0.50 ML O/Mo(110) in the (2×1) phase (3-fold hollow sites), reaction Hf(NMe2)4 → HfC6H18N3* + C2H6N* (Hf(NMe2)4 = tetrakis(dimethylamido)hafnium) at a full inhibitor layer of (dimethylamino)trimethylsilane (bound by SiMe3(NMe2) → SiC3H9* + C2H6N*; 1.1 per nm²), cell footprint 1.82 nm²
functional: r²SCAN+rVV10
remark: the inhibitors move aside, over an unknown barrier
partial charge of the reacting Mo atom at the transition state from Bader analysis: 0.52 e
partial charge of the reacting O atom at the transition state from Bader analysis: -1.21 e
partial charge of the reacting Hf atom at the transition state from Bader analysis: 2.47 e
partial charge of the reacting N atom at the transition state from Bader analysis: -1.21 e